First-principles data

HSE06 run on CsNbF6 in R-3 finished: calculated smallest direct band-gap energy Eg,dir = 7.71 eV
HSE06 run on Ag1 Li2 Nd1 O1 S1 Te1 in Pmmn, #59 (remark: 4f levels left out) finished: calculated smallest direct band-gap energy Eg,dir = 2.61 eV